zinc-blende gallium arsenide, (V_As–B_Ga) defect complex, net spin 0 μB at charge +1 and 1 μB at charge 0, in a metastable form at charge 0 by DD-r2SCAN + one-dimensional multiphonon theory with HSE06 coupling (remark: from an extrapolated curve; other routes probably dominate; such values missed their lab check badly, and real capture can be far faster) => hole capture cross section by direct multiphonon emission at 300 K for the defect in charge state 0 2.6e-21 cm²
amorphous gallium-zinc oxide (1:2 Ga:Zn), Zn atom (bonded to 4 O; to 5 O without the defect; 2.70 Å from the defect) at interstitial H (charge -1; as a hydroxyl; nearest metals Zn at 2.2 Å, Zn at 2.4 Å, Zn at 2.4 Å, Zn at 2.4 Å and Zn at 2.7 Å) by HSE06 on r2SCAN geometries (remark: such values missed their lab check; a learned potential made the glass; metals trap two of the electrons, and in HSE06 such forms are almost never as stable as charge +1; includes a lasting rearrangement of the glass) => C_Q(⁶⁷Zn) -17.4 MHz
β-Si₃N₄(0001) surface with 6.0 NH₂ groups and 6.0 NH groups per nm², etch step (*N)2(*NH)SiCl + HCl(g) → (*N)(*NH)SiCl2 + *NH (HCl breaking the Si-N back bond (to *N)), 1.50 nm² cell by RPBE//r2SCAN+rVV10 (remark: not checked against measurements) => E(product) − E(separated reactants) 2.58 eV, product energy relative to the separated reactants at the best site found 1.14 eV
perovskite BaTiO3 with 3 La for Ba and 3 Al for Ti in 8 formula units, one quasi-random cell, stress-free, space group Cm by DD-PBE0 on r2SCAN+rVV10 geometries (remark: not checked against measurements) => calculated VBM–CBM gap 3.26 eV
GaN(10-10), with one NH2 on each top Ga and one H on each top N, surface N atom (bonded to 2 H, and to O of the adsorbate; donating an H bond to N; 1.8 Å above the adsorbate-free surface's top heavy atom) beside reacted O3 (split into H2NO (with NH2 from the slab, with no bond to the surface) and O2 (on Ga)), coverage 1.01 per nm² by HSE06 ΔSCF on r2SCAN+rVV10 geometries (remark: its lab check passed, but had no case like this; other products may be lower; less sure, as electrons probably drifted into a level that the hole pulls down) => EB(N 1s) (adsorbate-free surface E_vac = 0, calibrated to one experimental line) 404.87 eV, binding energy offset of the nitrogen 1s photoemission peak from the substrate's own peak 3.69 eV
zinc-blende indium phosphide (space group #216), (Si_In–Be_In) defect complex, charge 0, atom: P with 1 Si at 2.31 Å, 1 Be at 2.37 Å and 2 In at 2.62 Å, 2.3 Å from the defect by r2SCAN ΔSCF (remark: such values missed their lab check, which had only other elements; one k-point can split like atoms by about 0.3 eV) => P 2p core-level shift relative to the perfect crystal 0.34 eV, initial-state term of ΔEB(P 2p) (defective minus perfect crystal) 0.27 eV, core-hole screening component of the phosphorus 2p XPS chemical shift vs. the defect-free crystal 0.07 eV
hydroxylated hexagonal La2O3(0001), with 10.0 OH per nm², surface O atom (bonded to H and 2 La, and to Zr of the adsorbate; donating an H bond to O; 0.1 Å above the adsorbate-free surface's top heavy atom) beside the adsorbed product of the step O-H* + Zr(NEtMe)4 → O-Zr(NEtMe)3* + HNEtMe, coverage 0.83 per nm² by r2SCAN ΔSCF on r2SCAN+rVV10 geometries (remark: its lab check passed, but had no case like this; one of several forms of this termination; the surface is metastable, as it has a lower form; the substrate's O line converged slowly; the product may have lower forms) => initial-state contribution to the O 1s core-level shift relative to the substrate peak 1.40 eV
3C-silicon carbide, Mn_Si, 3C polytype, charge +1, spin 1, about Td symmetry, nucleus: C with 4 Si at 1.88 to 1.89 Å, 3.62 Å from the atom with the most spin, mean of 12 alike by PBEsol on HSE06 geometries (remark: may be spin-contaminated) => carbon-13 contact hyperfine coupling 0.42 MHz, ¹³C anisotropic hyperfine parameter b (A∥ = a + 2b) 0.54 MHz, spin density integrated over the atom's Voronoi cell 0.001 electrons
a free-standing (011) film of 8 cation layers cut from polar orthorhombic (Pca21) HfO2, polar axis c, with 2 × (OH⁻ added on the positive face and H⁺ added on the negative face) per 37 Å² cell by r2SCAN+rVV10 (remark: not checked against measurements; includes the effect of the field from its faces' net charge; the bare film is only metastable; it may have no barrier to the lower form; only metastable) => formation energy per pair of surface charges from the clean film and H₂O (negative when energetically favoured) -2.007 eV
monoclinic gallium oxide, Se_O, on the O site with 4 Ga neighbours at a mean 2.01 Å, net spin 0 μB at charge +4 and 1 μB at charge +3, in a metastable form at charge +3 by HSE (remark: it has rearranged away from the named sites; one charge is never the lowest (negative U); an unsure charge correction; the host also self-traps holes; such barriers missed their lab check, and real ones can be far lower) => classical hole capture barrier at charge +3 from the configuration coordinate diagram 0.01 eV
AlNTi₂ (space group #194), Oᵢ, most stable site, O next to 3 Al and 2 Ti, O taken from O2 gas by PBEsol on rescaled r2SCAN geometries (remark: not checked against measurements) => energy of solution ΔE_sol (ZPE not included) -3.61 eV, energy of solution corrected for zero-point vibrations using r2SCAN frequencies -3.57 eV
amorphous In-Ga-Zn oxide (In:Ga:Zn = 1:4:1), Ga atom (neighbours O at 1.86, 1.96, 2.01 and 2.03 Å; H at 1.57 Å; nearest metal Ga at 2.90 Å; 1.57 Å from the defect) at an O vacancy with one H 2.6 Å away (charge -1; as H on metal; the missing O was bonded to 1 In and 2 Ga; the metals nearest to the vacant site are Ga at 1.4 Å, In at 1.9 Å, Ga at 2.1 Å, Zn at 3.1 Å and Ga at 3.4 Å) by LAK on r2SCAN geometries (remark: such values missed their lab check; a learned potential made the glass; metals trap two of the electrons, and in HSE06 such forms are almost never as stable as charge +1) => NQCC C_Q for Ga-71 -26.7 MHz, quadrupolar asymmetry parameter ηQ 0.72
post-reaction complex for the gas-phase ligand metathesis W(CH₃)₆ + AlCl₃ → W(CH₃)₅Cl + Al(CH₃)Cl₂, singlet by PBE0-D3(BJ)//ωB97X-D3(BJ) (remark: not checked against measurements) => H(298 K) − ΣH(free reactants, 298 K) -111.2 kJ mol⁻¹
hydroxyl-terminated α-Al₂O₃(0001) (15.3 μ-OH/nm²), band of the Al-O stretch of OH bonded to two Al (one mode per cell) at the reacting site after the step O-H* + SiCl4 → O-SiCl3* + HCl, 1.4 nm² cell by GGA-PBEsol (remark: not checked against measurements; the product may have lower forms; less sure, as it couples to atoms that were held) => IR intensity per cell with the field normal to the surface 22 km/mol
titanium carbide (space group #225), Fᵢ, most stable site, F takes a site of C and pushes that atom out, F next to 6 Ti and 1 C, host C displaced off the lattice sites, F taken from F2 gas by RPBE on rescaled r2SCAN geometries (remark: not checked against measurements) => energy of solution ΔE_sol (ZPE not included) -0.57 eV, energy of solution corrected for zero-point vibrations using r2SCAN frequencies -0.54 eV
a-Al₂O₃/a-InGaZn₄O₇ stack, O atom (bonded to 2 Al at 1.77 to 1.79 Å and 1 In at 2.09 Å; bonded to the added In; 0.1 Å into the amorphous Al2O3 from the interface) at In on Al's site (charge 0; 0.9 Å into the amorphous Al2O3 from the interface) in a stack by PBEsol ΔSCF on HSE06 geometries (remark: atoms' shifts narrowly missed their lab check; one small model of the interface) => O 1s core-level shift relative to the same atom in the defect-free structure -0.42 eV, initial-state component of the O 1s CLS vs. the same atom in the defect-free cell -0.13 eV, final-state contribution to the O 1s core-level shift relative to the same atom without the defect -0.29 eV
GaP (001) (clean, 2x4 mixed-dimer reconstruction), reaction CBr4(g) → CBr3* + Br* (dissociative adsorption; CBr3 goes to the P atom and Br to the Ga atom) at the two atoms of one dimer (bare Ga and bare P), 2.36 nm² cell by r2SCAN+rVV10 => C–P distance for the bond formed in the reaction, in the product 1.85 Å, Br–Ga distance for the bond formed in the reaction, in the product 2.33 Å
amorphous InGaZnO₄ with a low mass density of 5.24 g cm⁻³, O atom (bonded to 3 In and 1 Zn; 3.43 Å from the defect) at an O vacancy holding two H (charge 0; as two H on metals; the missing O was bonded to 1 In, 1 Ga and 1 Zn; nearest metals Ga at 1.7 Å, Zn at 2.0 Å, In at 2.6 Å, Zn at 3.0 Å and In at 3.6 Å) by HSE06 on r2SCAN geometries (remark: such values missed their lab check; a learned potential made the glass; includes a lasting rearrangement of the glass) => C_Q (e²qQ/h) of ¹⁷O 3.23 MHz
amorphous In-Zn oxide (In:Zn = 1:2), In atom (bonded to 6 O; 3.47 Å from the defect) at an O vacancy (charge +2; the missing O was bonded to 3 In and 1 Zn; nearest metals In at 2.2 Å, Zn at 2.2 Å, In at 2.5 Å, In at 2.5 Å and Zn at 3.2 Å) by r²SCAN (remark: such values missed their lab check, which had only other elements; a learned potential made the glass; includes a lasting rearrangement of the glass) => ¹¹⁵In nuclear quadrupole coupling constant (C_Q) -146 MHz, quadrupolar asymmetry parameter ηQ 0.37
α-cristobalite SiO₂(101) with 4.9 Q³ silanols/nm², F atom (bonded to Si of the surface) of adsorbed atomic F, coverage 0.61 per nm² by PBEsol ΔSCF on r2SCAN+rVV10 geometries (remark: not checked against measurements; at best metastable, as a reacted form is lower; a bond of the surface opens) => ΔBE(F 1s) vs. F bonded to H in HF(g) -2.01 eV
Ru(0001) (clean), band of the symmetric C-H stretch of CH3 bonded to N (mixed with the symmetric C-H stretch of CH2 bonded to N and Ru; one mode per cell) at the reacting site after the step NMe2* → MeN=CH2* + H* (earlier: NMe2 is adsorbed alone), 1.0 nm² cell by GGA-PBEsol (remark: such values missed their lab check in r2SCAN+rVV10; the product may have lower forms) => harmonic wavenumber 2835 cm⁻¹
h-boron nitride (space group #194), C_N, net spin 0 μB at charge +1 and 1 μB at charge 0 by HSE (remark: such values missed their lab check) => spectral width of the emission at T = 0 K (e⁻ capture, initial q = +1) 0.41 eV
silver (space group #225), vacancy-mediated migration of Ir, on Ag's site, paired with a vacancy of Ag by PBEsol on r2SCAN geometries (remark: not checked against measurements) => Em (3D) 1.53 eV, maximum saddle-point energy of the dopant-moving jumps, with the lowest dopant–vacancy pair as zero 1.53 eV, Eb(solute–vacancy), with Eb > 0 for attraction 0.03 eV
a-InGaZnO (In:Ga:Zn = 3:1:1), Zn atom (neighbours O at 1.93, 1.96 and 2.03 Å; H at 1.75 Å; nearest metal Ga at 2.89 Å; 1.75 Å from the defect) at an O vacancy with one H 2.2 Å away (charge 0; as H on metal; the missing O was bonded to 2 In and 1 Ga; the metals nearest to the vacant site are In at 1.7 Å, Ga at 1.9 Å, In at 2.9 Å, Zn at 3.2 Å and In at 3.4 Å) by r²SCAN (remark: a learned potential made the glass; it may ionize in a larger cell; this form is never the stable one in HSE06) => l = 0 component of the spin population in the atom's PAW augmentation sphere 0.012 electrons, p-orbital spin population in the atom's PAW sphere 0.020 electrons, d component of the site-projected spin magnetisation (PAW sphere) 0.011 electrons
adsorbate-free Ge(100) with tilted dimers in a p(2×2) arrangement, band of the rock of CH3 bonded to N (the 3rd highest in wavenumber of 4 such; one mode per cell) at the reacting site after the step SiMe3(NMe2) → SiMe3* + NMe2*, 1.3 nm² cell by GGA-PBEsol (remark: not checked against measurements; the product may have lower forms; rough, from few k-points) => in-plane IR intensity per cell (x + y) 5.5 km/mol
the aqueous oxidation of the Ge-Si bond of Ge(SiH3)(OH)F-SiH3 (a cluster model of SiGe) by peracetic acid, 3 further explicit waters, etchant at 1 mol/L, multistep oxidation by PBE0-D3(BJ)/SMD//B3LYP-D4 (remark: this method missed its lab check) => relative Gibbs energy of the pre-reactive complex (25 °C, separated reactants as zero) 13.9 kJ mol⁻¹, free energy of TS1 with respect to the isolated reactants at 25 °C (Si–O formation with 3 H transfers) 60.6 kJ mol⁻¹, free energy ΔG_int at 25 °C of the reaction intermediate prior to bond scission relative to the free reactants 47.6 kJ mol⁻¹, Gibbs energy of the second transition state relative to the separated reactants (Ge-O forms, Ge-Si breaks, O-O breaks and 2 H transfers, 25 °C) 64.9 kJ/mol, free energy of the product complex with respect to the isolated reactants at 25 °C -426.1 kJ mol⁻¹
polar orthorhombic (Pca21) ZrO2 with Mg on 6.25% of the cation sites and Ta on 12.5% of the cation sites, stress-free, one quasi-random Zr26Ta4Mg2O64 cell, single domain, axis 1 the long one and 3 along the polarization as counted from fluorite by r2SCAN+rVV10 => clamped-ion piezoelectric constant e33 0.62 C/m², piezoelectric tensor component e33, internal-displacement contribution -2.36 C/m², clamped-ion elastic stiffness C33 432 GPa
rhodium (space group #225), K_Rh by optB86b-vdW on r2SCAN geometries (remark: not checked against measurements) => dissolution energy of K, referenced to bulk K 4.26 eV
carbon (space group #227), (V_C–Be_C) defect complex, net spin 1 μB at charge +1 and 0 μB at charge 0 by DD-r2SCAN (remark: such values missed their lab check) => Franck–Condon relaxation energy in charge state +1 after a vertical transition from charge state 0 0.16 eV, Huang–Rhys factor S for relaxation in charge state +1 from the geometry of charge state 0 2.5, energy of the effective phonon mode at charge +1, 1D configuration coordinate for the +1/0 transition 65 meV, Franck–Condon relaxation energy in charge state 0 after a vertical transition from charge state +1 0.18 eV, Huang–Rhys factor S for relaxation in charge state 0 from the geometry of charge state +1 2.6, energy of the effective phonon mode at charge 0, 1D configuration coordinate for the +1/0 transition 69 meV
ZrSiO4 (space group I41/amd), Al on Si's site next to interstitial H, in its lowest form at each charge by DD-r2SCAN (remark: not checked against measurements) => relaxation volume of the defect with charge 0 5.5 Å3, slope of the defect formation energy versus biaxial strain in the (001) plane (tensile positive) for charge state 0 -63 meV/%, strain derivative of the defect formation energy for uniaxial stress along [100] (tensile strain positive), charge state 0, minimum over defect orientations -62 meV/%, rate of change of the formation energy with uniaxial-stress tensile strain along [100], q = 0, highest value over orientations 2 meV/%
V_C near the nitrided SiO₂/4H-SiC interface on the polar faces, 6.4 Å into the 4H-SiC from interface 1, the Si face, (0001), of 4H-SiC against nitrided SiO2, at a site bonded to 4 Si by HSE (remark: one site in one model; this method missed its lab check) => (-1/-2) charge transition level above the VBM of 4H-SiC 2.86 eV, EC − ε(-1/-2) of 4H-SiC 0.28 eV, defect level (-1/-2) above EV of a-SiO₂ 5.34 eV, EC − Et (-1/-2, a-SiO₂) 2.13 eV
SiO₂ on the polar planes of GaN, Ga atom (bonded to 1 O at 1.89 Å and 3 N at 1.91 to 2.00 Å; bonded to the added O; 1.3 Å into the GaN from the interface at the N face (000-1) of GaN) at an N dangling bond (backed by three Ga) with O in place of the N (charge 0; 1.0 Å into the GaN from the interface at the N face (000-1) of GaN) in a stack by HSE06 ΔSCF (remark: atoms' shifts narrowly missed their lab check; one small model of the interface) => Ga 2p binding energy shift referenced to the average in the interior of defect-free GaN 0.67 eV